r2SCAN+rVV10 run on Cl7 Fr3 Hg2 (I4/mmm, #139) finished: Hg–Cl nearest-neighbor distance = 2.60 Å, Fr–Cl nearest-neighbor distance = 3.52 Å
r²SCAN run on Ge2 Ni2 Zr1 (I4/mmm, #139) finished: Ni–Ge nearest-neighbor distance = 2.31 Å, Zr–Ge nearest-neighbor distance = 2.97 Å
r2SCAN+U run on B3 O9 Sr3 V1 (R-3, #148) finished: B–O nearest-neighbor distance = 1.36 Å, V–O nearest-neighbor distance = 2.01 Å, Sr–O nearest-neighbor distance = 2.52 Å
r²SCAN run on K3LiCd2H8 (P-3m1) finished: Cd–H nearest-neighbor distance = 1.76 Å, Li–H nearest-neighbor distance = 2.11 Å, K–H nearest-neighbor distance = 2.56 Å
r2SCAN+rVV10 run on C2H5Cl5GaP5 (P21/c, #14) finished: C–H nearest-neighbor distance = 1.09 Å, C–P nearest-neighbor distance = 1.80 Å, P–Cl nearest-neighbor distance = 2.03 Å, NN P–P separation = 2.16 Å, Ga–Cl nearest-neighbor distance = 2.18 Å
r²SCAN run on CuAu7Ga2Sb2 (I4/mmm) finished: Au–Ga nearest-neighbor distance = 2.48 Å, Au–Sb nearest-neighbor distance = 2.77 Å, Cu–Au nearest-neighbor distance = 2.81 Å
r²SCAN run on Fe1 N1 Ni2 Pt1 (P4/mmm, #123) finished: Ni–N nearest-neighbor distance = 1.89 Å, Fe–N nearest-neighbor distance = 1.92 Å, Fe–Pt nearest-neighbor distance = 2.68 Å
r²SCAN run on Ba1 O8 Pd1 V2 (P-3, #147) finished: V–O nearest-neighbor distance = 1.65 Å, Pd–O nearest-neighbor distance = 1.97 Å, Ba–O nearest-neighbor distance = 2.94 Å
r2SCAN+U+rVV10 run on Br2 Cu1 F1 Rb1 (P21/m, #11) finished: Cu–F nearest-neighbor distance = 1.84 Å, Cu–Br nearest-neighbor distance = 2.36 Å, Rb–F nearest-neighbor distance = 2.68 Å
r2SCAN+rVV10 run on C6H24B2CrN2 (C2/c) finished: H–C nearest-neighbor distance = 1.09 Å, H–B nearest-neighbor distance = 1.21 Å, N–C nearest-neighbor distance = 1.48 Å, H–Cr nearest-neighbor distance = 1.89 Å
r²SCAN run on Ca1 Pd1 Zn11 (C2/m, #12) finished: Pd–Zn nearest-neighbor distance = 2.56 Å, NN Zn–Zn separation = 2.56 Å, Ca–Zn nearest-neighbor distance = 3.14 Å
r²SCAN run on Na1 P2 S6 V1 (Fdd2, #43) finished: P–S nearest-neighbor distance = 2.02 Å, V–S nearest-neighbor distance = 2.43 Å, Na–S nearest-neighbor distance = 2.92 Å